DFT results

P2S3 (space group P-1) was studied in DFT (LDA) (remark: doubtful: it includes the strain energy of another functional's geometry), where its formation energy from the elements equals -0.22 eV/atom. Measurements on P2S3 (phase not stated) find a formation enthalpy of -0.167 eV/atom (relative to white phosphorus).
Within DFT-PBEsol, the (110) facet of AgLi2Pb (space group F-43m) (4.7 Å slab) is found to have an average nearest-neighbor distance of 2.738 angstrom, an extent of the slab's atomic coordinates along the surface normal of 2.690 angstrom and a closest atom–atom distance of 2.707 angstrom.
The (11-20) surface of In2PSb (space group P3m1) (8.7 Å film) was studied in DFT-r2SCAN, where its E_vac − E_VBM equals 5.15 eV.
Within DFT (LDA), a sheet of hexagonal CdH2O2 (2 ML) is found to have a cleaving energy of 0.86 J/m².
Within HSE06@PBE, the (010) facet of GeO4Sn (space group Cmmm) (9.8 Å slab) is found to have an electron affinity χ of 6.07 eV.
Al2GaIn2P5 (space group Cm) was studied in TPSS, where its calculated band-gap energy equals 1.26 eV.
Within DFT-PBE, a substitutional As impurity at the Si site (As_Si) (site 3 of 5) in GeSi7W4 (space group Amm2) (1 out of 14) is found to have a D(E) averaged from about 0.4 eV below to about 0.4 eV above EF of 0.193 states/eV per atom.
A sheet of PtS2 (space group P-3m1) (3 ML) was studied in PBE+D3(BJ), where its cleaving energy equals 0.62 J/m².
Within DFT-r2SCAN, a (001) film of Cu2Sb (thickness ~12 Å, Pb replacing the outermost Sb atoms) is found to have a D(E) averaged from about 0.2 eV below to about 0.2 eV above EF of 0.358 states/eV per atom.
The neutral Mo vacancy (V_Mo) in C3Mo2W (space group P-6m2) (24 atoms/cell) was studied in DFT-PBEsol, where its mean outward displacement of first-shell atoms from the defect site equals 0.087 angstrom and its maximum change in position of a host atom equals 0.094 angstrom.
Bi2GaSbTe6 (space group Cm) was studied in rev-vdW-DF2 (remark: doubtful), where its D(E) averaged from about 0.2 eV below to about 0.2 eV above EF equals 0.157 states/eV per atom.
The (001) facet of CaH4Rb2 (space group I4/mmm) (14.6 Å slab) was studied in DFT-PBEsol, where its extent of the slab's atomic coordinates along the surface normal equals 11.87 angstrom and its closest atom–atom distance equals 2.220 angstrom.
Within DFT (LDA), the (001) facet of Al2GaTi3 (space group P2/m) (20.8 Å slab) is found to have a D(E) averaged from about 0.2 eV below to about 0.2 eV above EF of 1.039 states/eV per atom.
Within DFT-r2SCAN, the neutral Sc vacancy (V_Sc) in Al2InN4Sc (space group P3m1) (32 atoms/cell) is found to have a M_tot per cell of 3.001 μB.
Within PET-MAD-S 1.6 (machine-learned potential), a neutral Nb antisite on the Ge site (Nb_Ge) in Ge2Nb (space group P3_212) (Nb-rich limit, 27-atom supercell) is found to have a formation energy E_f of 0.44 eV.
Within DFT-PBEsol, the (001) facet of rock-salt SeSn (space group Fm-3m) (11.9 Å slab) is found to have an average nearest-neighbor distance of 2.753 angstrom, an extent of the slab's atomic coordinates along the surface normal of 8.810 angstrom and a closest atom–atom distance of 2.745 angstrom.
The (100) facet of rutile O2Sn (space group P4_2/mnm) (4.8 Å slab) was studied in HSE06@PBE, where its calculated band-gap energy equals 3.25 eV. In experiments on O2Sn (P42/mnm), the band gap is 3.5 eV (n-type electrode).
Within MACE-MPA-0 (machine-learned potential), the (100) facet of InN4ScY2 (space group I-4m2) (12.0 Å slab) is found to have a specific surface energy of 0.93 J/m².
The (111) facet of fluorite-type Cl2Sr (space group Fm-3m) (12.0 Å slab) was studied in HSE06@PBE, where its E_vac − E_VBM equals 8.23 eV.
A substitutional Al impurity at the Zn site (Al_Zn) (next to 4 S) in Cd3S4Se2Zn3 (space group P3m1) (1 out of 9) was studied in DFT-PBE, where its cell length a equals 4.096 angstrom, its unit-cell edge length c equals 20.26 angstrom, its mean dopant–neighbour distance over the 4 closest atoms equals 2.342 angstrom and its ΔV/V (per-atom volumes) equals 1.169 %.
Within DFT-PBE, a sheet of CoI2 is found to have an E_vac − E_VBM of 5.38 eV.
Within PBE+D3(BJ), a sheet of MoS2Se2Ta (space group Pm) (2 ML) is found to have a D(E) averaged from about 0.2 eV below to about 0.2 eV above EF of 0.591 states/eV per atom.
Within PET-MAD-S 1.6 (machine-learned potential), Mo substituting for Ta in TiTaAl2 (space group Pmmm) (1 in 8) is found to have a substitution energy of 0.21 eV.
Within DFT-PBEsol, Cd2ZnS3 (space group C2) is found to have an atomic volume of 22.7 Å^3/atom.